Calculated properties

Formula; Space group; Method; Result
C13H13CuKN2O3S; P-1; HSE06; largest magnitude of the magnetisation integrated over one Cu-centred atomic sphere 0.71 μ_B
CoZnGe; P4_2/mmc; r2SCAN; "electric field gradient (EFG) Vzz at cobalt nuclei -0.99 ×10²¹ V/m²; EFG asymmetry parameter η at the Co site 0.00; magnitude of the Co quadrupole coupling constant 10.0 MHz; highest Co NQR frequency 2.14 MHz; electric field gradient (EFG) Vzz at zinc nuclei 10.0 ×10²¹ V/m²; EFG asymmetry parameter η at the Zn site 0.74"
TmFe2B2; I4/mmm; r2SCAN; "⟨q_Bader⟩(Tm) 1.65 e; ⟨q_Bader⟩(Fe) 0.11 e; ⟨q_Bader⟩(B) -0.94 e"
C16H8Ag2F6N2O4; C2/c; HSE06; "calculated Eg^dir 2.40 eV; calculated band gap including spin-orbit coupling 2.36 eV"
Hf3Zr3CuSb2; P-62m; r2SCAN; "⟨q_Bader⟩(Hf) 0.81 e; ⟨q_Bader⟩(Zr) 1.06 e; ⟨q_Bader⟩(Cu) -1.89 e; ⟨q_Bader⟩(Sb) -1.86 e"
CrUO4 (chromium uranate); Pbcn; r²SCAN+U; "E_above_hull 0.0 meV per atom; D_calc 8.00 g/cm^3"
K3Np2PuS6; C2/m; r²SCAN+rVV10; "modulus of the Np atomic spin moment with SO coupling 3.50 μ_B; modulus of the Pu atomic spin moment with SO coupling 4.62 μ_B; total spin magnetization with SOC 12.60 μB per formula unit"
HgCoPuO6; P-31c; r²SCAN+U; "mh (∥ ab) 2.4 m₀; c-axis hole effective mass 1.4 m₀"